| Compound | Space group | Case | Theory | Remark | Result | measured |
|---|---|---|---|---|---|---|
| ordered PdGe₀.₅Si₀.₅ | P2₁/m | - | PBEsol | - | atomic volume 15.2 Å3/atom | - |
| NbMoSSe₃ | P3m1 | (0001) plane strained biaxially by +1%, remaining dimensions unchanged | rev-vdW-DF2 | - | average nearest-neighbour interatomic distance 2.540 angstrom; min. Mo–1NN distance 2.449 angstrom; distance from molybdenum to the furthest atom in its first coordination sphere 2.565 angstrom | - |
| MoSeTe | P6₃mc | - | PET-OMat-S+D3(BJ) (machine-learned potential) | - | atomic volume 21.8 Å3/atom | - |
| Ga₃PAsSb | P3m1 | - | PBE | - | atomic volume 25.0 Å3/atom | - |
| AlTaO₄ | P1 | - | r2SCAN | - | total energy with respect to the Cmc21-ordered phase -140.5 meV atom⁻¹ | - |
| hexagonal WO3 | P6/mmm | - | PBE | - | bulk modulus K 177 GPa | WO3 (P21/c): bulk modulus 27 GPa |
| LiInTe₂ | P3m1 | - | PBEsol | - | minimum optical phonon frequency ω_min at the Γ point (imaginary modes negative) 34.14 cm-1 | - |
| calcite-type NiCO₃ | - | - | MS2 | - | net magnetization 0.00 μB per atom | - |
| Cr₃NiAs₄ | P3̄m1 | - | PBEsol | - | D(E) averaged from about 0.2 eV below to about 0.2 eV above E_F 0.723 states/eV per atom; spin polarisation of the electronic states near the Fermi level 12.85 %; largest local magnetic moment (spin contribution) 2.238 μB | - |
| fcc Ir | Fm-3m | - | LDA | - | bulk modulus K 404 GPa | bulk modulus 355 GPa (fcc) |
| ScAlN2 | Pna21 | -1.5% biaxial strain in the (100) plane | PBEsol | - | atomic volume 11.8 Å3/atom | - |
| rhombohedral AlF₃ | - | +3% (0001) biaxial strain | PBEsol | - | ε_zz (z normal to the (0001) plane) -0.765 % | - |
| In2CdF4 | I4/mmm | on the lattice of In2FeF4 | r2SCAN | - | average nearest-neighbour interatomic distance 2.258 angstrom; mean distance between the cadmium site and the 6 closest atoms 2.153 angstrom | - |
| ordered Ge₀.₅Si₀.₅O₂ | Cmmm | -0.8% (001) biaxial strain | PBE | without LO-TO splitting | ω_max(Γ) 861 cm-1 | - |
| Al2NP | R3m | - | PBE+D3 | - | bulk modulus K 113 GPa | - |
| PbF₂ | - | two-dimensional structure | PET-OMAD-S (machine-learned potential) | - | average in-plane Young's modulus Y_2D 24.69 N/m | - |
| As | - | two-dimensional structure | PBE+D3 | - | theoretical direct gap E_g,dir 0.385 eV | - |
| Sn₂SiGeO₈ | Immm | +3% (001) biaxial strain | PBE | - | conduction-band effective mass 0.15 m₀ | - |
| Li₈HfO₆ | R3̄ | +3% (0001) biaxial strain | HSEsol | - | theoretical VBM–CBM gap 6.91 eV | - |
| RuCoNiSi₆ | P3m1 | +2% (0001) biaxial strain | PBEsol | - | a 3.888 angstrom; cell length c 9.425 angstrom; theoretical density 5.212 g cm⁻³; average nearest-neighbour interatomic distance 2.330 angstrom; min. Co–1NN distance 2.257 angstrom; distance from cobalt to the furthest atom in its first coordination sphere 2.373 angstrom | - |
| Fe₂CoPt | P2/m | - | PBE | - | D(E) averaged from about 0.2 eV below to about 0.2 eV above E_F 1.011 states/eV per atom; average v_F 2.730 10⁵ m/s; spin polarisation of the electronic states near the Fermi level -66.24 %; largest local magnetic moment (spin contribution) 2.772 μB | - |
| ordered Cd₀.₅Zn₀.₅Te | P3m1 | -3% strain along [112̄0], no Poisson relaxation | PBE | - | conduction-band effective mass 0.07 m₀ | - |
| ordered Hf₀.₂₅Ti₀.₇₅O₂ | Immm | - | r2SCAN | - | heat of formation -3.41 eV per atom | - |
| AgCu₅Sn₂ | Pm | ε_[001] = +2.4%, uniaxial | LDA | doubtful | distance from tin to the furthest atom in its first coordination sphere 2.926 angstrom | - |